Computed values

r²SCAN-D4//ωB97X-D3(BJ) run on the gas-phase dissociative ionization e⁻ + GeF4(NHMe2) → GeF3(NHMe2) + F⁺ + 2 e⁻ (remark: not checked against measurements) finished: thermochemical threshold energy at 0 K = 22.74 eV
RPBE on rescaled rev-vdW-DF2 geometries run on one chlorine atom incorporated in MnP-type RhSi at the silicon lattice site 4.2 Å below the (011) surface terminated by silicon, axes b < a < c (remark: the same calculation in rev-vdW-DF2 missed its lab check on pure metals) finished: substitution energy (Cl taken from gaseous HCl minus ½ H2, Si returned to solid Si) = 3.97 eV